First-principles data

| Crystal | Case | Functional | Remark | Result |
|---|---|---|---|---|
| H-covered Si(001)-2×1, strained by −1.5% in its plane | reaction GeH4(g) + H* → GeH3* + H2(g) (exchange with a surface group; the molecule's Ge atom gives one of its own H atoms to the leaving group, and takes the surface's) at a surface Si atom, 2.29 nm² cell | transition-state theory on ωB97M-V//r²SCAN+rVV10 with a CCSD(T) cluster correction | not checked against measurements; a lower path may exist | log10(rate/s⁻¹) per free site from the gas at 1 Torr, 400 °C -10.2; log10(rate/s⁻¹) per free site from the gas at 1 Torr, 600 °C -6.6; log10(rate/s⁻¹) per free site from the gas at 1 Torr, 800 °C -4.3; log10(rate/s⁻¹) per free site from the gas at 1 Torr, 1000 °C -2.7; base-10 logarithm of the rate constant (s⁻¹) at 400 °C, with the adsorbed state as the initial state -2.7 |
| amorphous SiO$_{2}$ surface with an OH density of 4.1 nm⁻² | reaction O-Si(OEt)3* + H2O → O-Si(OH)(OEt)2* + EtOH (co-reactant's ligand exchange; following O-H* + Si(OEt)4 → O-Si(OEt)3* + EtOH; the grafted Si is bonded to one O of the surface), 1.45 nm² surface cell | transition-state theory on ωB97M-V//r²SCAN+rVV10 with a CCSD(T) cluster correction | r2SCAN+rVV10 missed its lab check on barriers; a higher saddle may lie on the way; a lower path may exist; one patch of a glass that a learned potential made | log10(rate/s⁻¹) per free site from the gas at 1 Torr, 100 °C -9.5; log10(rate/s⁻¹) per free site from the gas at 1 Torr, 200 °C -7.3; log10(rate/s⁻¹) per free site from the gas at 1 Torr, 300 °C -5.8; log10(rate/s⁻¹) per free site from the gas at 1 Torr, 400 °C -4.8; base-10 logarithm of the rate constant (s⁻¹) at 100 °C, with the adsorbed state as the initial state -4.7; base-10 logarithm of the rate constant (s⁻¹) at 200 °C, with the adsorbed state as the initial state -1.4 |